{"compound": "diamond(100)-(2×1), with one H on each dimer atom, after replacing 7.9 H per nm² by F", "system": "removal of one surface atom as CF2(g), cell area 1.01 nm²", "method": "RPBE//r2SCAN+rVV10", "remark": "not checked against measurements; an upper bound", "energy required for removal at the least strongly held site found, any ligands being taken from the surface [eV]": 7.33}
{"compound": "clean p(2×2)-reconstructed Ge(100) surface with buckled dimers", "system": "etch step (*Ge)2(*GeI)GeI → the surface without it + GeI2(g) (GeI2 leaving, with its neighbour's I; once the site has reacted with 1 I2), cell area 1.28 nm²", "method": "HSE06-D3(BJ)//r2SCAN+rVV10", "remark": "r2SCAN+rVV10 missed its lab check on desorption; for the first to leave a perfect terrace; its electronic state is in doubt", "ΔE to the separated products [eV]": 4.66}
{"compound": "β-Si3N4", "space_group": "P63/m", "system": "Al on Si's site next to Si on N's site, on the N site with 3 Si neighbours at a mean 1.73 Å, net spin 1 μB at charge +1 and 0 μB at charge 0", "method": "HSE06 hybrid DFT", "remark": "one charge is never the lowest (negative U); the pair isn't bound at some charges", "total mass-weighted distortion ΔQ (+1/0) [amu^½ Å]": 1.97, "largest atom displacement on changing charge state, +1/0 [Å]": 0.28}
{"compound": "Ti diffusion along the coincidence interface of Mo(110) with Ta-terminated WC-type TaN(0001)", "system": "periodic interface cell with 15:14 surface cells, 0.4° between the lattices, TaN strain 1.4% × -0.7%", "method": "RPBE", "remark": "the same calculation in r2SCAN missed its lab check; an idealized interface", "energy of substitutional Ti above the most favourable Ti configuration there [eV]": 0.00, "relative energy of the substitutional Ti–vacancy pair on Mo sites, referenced to the most stable Ti state there [eV]": 2.69}
{"compound": "amorphous ZnSnO3 network", "system": "reaction Sn-O + NH3 → Sn-NH2 + H-O of one molecule with one Sn-O bond, at one typical 2.06 Å bond of the attacked SnO6 unit, leaving-group O attached to 2 Zn and 2 Sn, its other bonds at 91°, 98° and 104° to this one", "method": "PBE0-D3(BJ) on r2SCAN+rVV10 geometries", "remark": "a learned potential made the glass; the attacked bond doesn't fully break", "calculated band gap Eg at Γ for the transition structure [eV]": 3.19, "calculated Eg(Γ) of the product cell [eV]": 3.21}
{"compound": "amorphous Ga-Zn oxide (Ga:Zn = 5:1)", "system": "O atom (bonded to 2 Ga and 1 Zn; 3.68 Å from the defect) at interstitial H (charge -1; as a hydroxyl; nearest metals Zn at 2.5 Å, Ga at 2.5 Å, Ga at 2.5 Å, Ga at 2.6 Å and Ga at 2.8 Å)", "method": "HSE06 on r2SCAN geometries", "remark": "such values missed their lab check; a learned potential made the glass; metals trap two of the electrons; includes a lasting rearrangement of the glass", "¹⁷O NMR quadrupolar coupling parameter C_Q [MHz]": 6.45}
{"compound": "an extra Ir atom in amorphous sp²-bonded BN", "system": "charge -1, Fermi level at mid-gap, mean over cells' lowest sites", "method": "PBEsol on r2SCAN geometries", "remark": "not checked against measurements; the glass is a bond-switching model; the glass settled further in some cells", "E_sol (ref. bulk Ir) [eV]": 2.34, "solution energy referenced to the isolated Ir atom [eV]": -6.04}
{"compound": "amorphous In2O3", "system": "O atom (bonded to 4 In; 3.25 Å from the defect) at an O vacancy holding two H (charge +2; as one H on metal and a hydroxyl; the missing O was bonded to 3 In; nearest metals In at 2.2 Å, In at 2.3 Å, In at 2.4 Å, In at 3.2 Å and In at 3.2 Å)", "method": "r2SCAN meta-GGA", "remark": "not checked against measurements; a learned potential made the glass; without the cell's charged background, about 0.2 eV higher per unit of positive charge; with the core hole its sign may differ", "O 1s binding energy shift without final-state effects, relative to the O average in the defect-free film [eV]": -0.03, "initial-state ΔBE(O 1s) vs. the same atom without the defect [eV]": 0.21}
{"compound": "Mo3Si", "space_group": "Pm-3n", "system": "Ag on Mo's site, rich limits set by the pure elements or spontaneous vacancies, ignoring other compounds", "method": "PBEsol on r2SCAN geometries", "remark": "not checked against measurements", "dissolution energy of Ag from bulk Ag (Mo-rich) [eV]": 3.00, "dissolution energy of Ag from bulk Ag (Si-rich) [eV]": 2.51}
{"compound": "a Ga vacancy with added 2 H near the interface of SiO2 on the polar faces of GaN", "system": "3.3 Å into the GaN from interface 1, the Ga face, (0001), of GaN against SiO2", "method": "HISS", "remark": "one site in one model; not checked against measurements", "energy of reaction for passivation, with the atomic chemical potential fixed by H2 molecules and EF at the centre of the GaN band gap (negative if energy is released) [eV]": -5.28}
{"compound": "hafnium zirconate", "space_group": "Pc", "system": "tantalum atom occupying a hafnium lattice site, polar orthorhombic phase, Hf and Zr in alternate (001) planes, charge 0, spin 1/2, about C1 symmetry, nucleus: Ta with 7 O at 2.03 to 2.27 Å, part of the defect and with the most spin", "method": "HSE06 hybrid DFT", "remark": "transition-metal guests' couplings missed their lab check; much of the isotropic part may be the PAW potential's error; the PAW potential made test molecules' isotropic parts too large; the orbital term is left out, and may be large; the isotropic part lacks core polarization; in a test radical the isotropic part was over 25% off the all-electron value", "isotropic hyperfine coupling constant of ¹⁸¹Ta [MHz]": -467}
{"compound": "Ti(CH3)Cl3/Si2Cl6/H2 thermal ALD of TiSi2 on Si/Ti-terminated C54-TiSi2(131) (a < b < c axes)", "system": "doses: 10 Pa for 2 s then 100 Pa for 10 s then 100 Pa for 10 s, with 5 s purges", "method": "a mean-field microkinetic model on r2SCAN+rVV10//rev-vdW-DF2 (worse than guessing on published processes)", "remark": "this model missed its lab check; depends on steps whose barriers are unknown; growth from the precursor alone may be false; the model has no sink for the precursor's carbon, so any that stays limits growth; saturation is unsure, as dense layers rebuild the surface; no growth of TiSi2, with solid SiC favoured; that may be false, as this functional puts deposition too far uphill; the outcome rests on a by-product's vapour pressure, which is very unsure", "net areal density of Si atoms added per cycle at 200 °C [atoms/nm²]": -0.0090, "net areal density of Ti atoms added per cycle at 200 °C [atoms/nm²]": 0.00}
{"compound": "elemental silicon-I", "system": "gallium-vacancy complex, lowest-energy configuration for each charge state", "method": "HSE06 hybrid DFT", "lowest eigenvalue of the elastic dipole tensor in charge state 0 (positive for lattice expansion) [eV]": -12.5, "intermediate eigenvalue of the elastic dipole tensor in charge state 0 (positive for lattice expansion) [eV]": -4.6, "largest principal value of the elastic dipole tensor in charge state 0 (positive for lattice expansion) [eV]": 2.1}
{"compound": "wurtzite ZnO with Ca on 25% of the cation sites", "system": "(0001) film at +1% biaxial strain, one quasi-random Zn36Ca12O48 cell, uniform polarization reversal through the layered hexagonal structure", "method": "DFT (PBEsol)", "remark": "the same calculation in r2SCAN+rVV10 missed its lab check; real films switch at far lower fields", "intrinsic coercive field from the maximum slope of the switching path, forward [MV/cm]": 17.0, "theoretical intrinsic coercivity from the steepest slope of the polarization-reversal path, backward [MV/cm]": 16.5}
{"compound": "monoclinic zirconium(IV) oxide", "space_group": "P2_1/c", "system": "chlorine atom occupying an oxygen lattice site complexed with a germanium atom occupying a zirconium lattice site, lowest-energy configuration for each charge state", "method": "r2SCAN meta-GGA", "remark": "not checked against measurements", "minimum principal component of the elastic dipole tensor, charge state +1, Fermi level at the valence band maximum (positive for expansion) [eV]": -3.3, "middle eigenvalue of the elastic dipole tensor, charge state +1, EF at the valence band maximum (positive for lattice expansion) [eV]": 6.2, "elastic dipole tensor, max. principal value (q = +1, EF at VBM, > 0 for expansion) [eV]": 18.1}
{"compound": "alpha-quartz SiO2", "space_group": "P3221", "system": "C on O's site next to P on Si's site, net spin 2 μB at charge +1 and 1 μB at charge 0", "method": "HSE06 hybrid DFT", "remark": "such values missed their lab check", "emission linewidth at 0 K for electron capture by the +1 charge state [eV]": 0.72, "emission linewidth at 0 K for hole capture by the 0 charge state [eV]": 0.70}